{"compound": "hexagonal tungsten(VI) oxide", "space_group": "P6/mmm", "system": "neutral W-site vacancy, 24 atoms per supercell", "method": "r2SCAN meta-GGA", "remark": "doubtful: the moment doesn't fit the electron count, so bands are partly filled on this k-mesh", "calculated occupied-unoccupied gap [eV]": 0.000}
{"compound": "indium antimonide", "space_group": "P3m1", "system": "Al substituting for In, sublattice concentration 1/18", "method": "DFT (PBE)", "calculated occupied-unoccupied gap [eV]": 0.000}
{"compound": "wurtzite CdS", "space_group": "P63mc", "system": "Bi substituting for S, 1 in 18", "method": "PBE0", "calculated occupied-unoccupied gap [eV]": 1.210, "total spin magnetic moment of the cell [μB]": 1, "maximum atom-resolved spin moment [μB]": 0.310}
{"compound": "KAgO2", "space_group": "Cmcm", "method": "HSE06 hybrid DFT", "calculated occupied-unoccupied gap [eV]": 2.656}
{"compound": "ordered GaTe0.25Se0.75", "space_group": "P3m1", "system": "Br substituting for Se (site 2 of 3), sublattice concentration 1/12", "method": "PBE+D3(BJ)", "calculated occupied-unoccupied gap [eV]": 0.000}
{"compound": "CdZn2O3", "space_group": "P6_3mc", "method": "DFT (PBE)", "calculated occupied-unoccupied gap [eV]": 0.154}
{"compound": "NaAuTe", "space_group": "P6_3/mmc", "method": "DFT (PBEsol)", "calculated occupied-unoccupied gap [eV]": 0.000}
{"compound": "Hg3Zn3Se3Te2S", "space_group": "P31m", "system": "Ga substituting for Zn, sublattice concentration 1/9", "method": "PBE+D3(BJ)", "calculated occupied-unoccupied gap [eV]": 0.000}
{"compound": "Ga5AlAs6", "space_group": "P3m1", "system": "neutral Al-on-As antisite (site 5 of 6), 36-atom cell", "method": "DFT (PBEsol)", "remark": "doubtful: the moment doesn't fit the electron count, so bands are partly filled on this k-mesh", "calculated occupied-unoccupied gap [eV]": 0.000}
{"compound": "In4N3P", "space_group": "P-43m", "method": "r²SCAN+D4", "calculated occupied-unoccupied gap [eV]": 0.000}
{"compound": "Hg4SSe2Te", "space_group": "Amm2", "system": "Cu substituting for Hg (next to 2 Se and 2 Te), 6.25% Cu", "method": "rev-vdW-DF2", "calculated occupied-unoccupied gap [eV]": 0.000}
{"compound": "K2SbNbO6", "space_group": "Amm2", "system": "N substituting for O (next to 2 Nb), 16.7% N", "method": "PBE0", "remark": "doubtful: the k-mesh, or the interpolation on it, may be too coarse", "calculated occupied-unoccupied gap [eV]": 0.000}
{"compound": "ordered MoS1.5Se0.5", "space_group": "P3m1", "system": "neutral Mo-site vacancy (next to 6 S), 24 atoms per supercell", "method": "HSEsol", "remark": "doubtful: the moment doesn't fit the electron count, so bands are partly filled on this k-mesh", "calculated occupied-unoccupied gap [eV]": 0.000, "total spin magnetic moment of the cell [μB]": 1.5, "maximum atom-resolved spin moment [μB]": 0.222}
{"compound": "SnCSi6", "space_group": "P-42m", "system": "In substituting for Si (next to 4 Si), 16.7% In-doped", "method": "r2SCAN meta-GGA", "calculated occupied-unoccupied gap [eV]": 0.000}
{"compound": "ordered In0.5Ga0.5S0.5Se0.5", "space_group": "R3m", "system": "neutral In-site vacancy, 28 atoms per supercell", "method": "DFT-LDA", "remark": "doubtful: the moment doesn't fit the electron count, so bands are partly filled on this k-mesh", "calculated occupied-unoccupied gap [eV]": 0.000}
{"compound": "ordered In0.25Ga0.75Se", "space_group": "P3m1", "system": "P substituting for Se (site 4 of 4), sublattice concentration 1/16", "method": "rev-vdW-DF2", "remark": "doubtful: the moment doesn't fit the electron count, so bands are partly filled on this k-mesh", "calculated occupied-unoccupied gap [eV]": 0.000}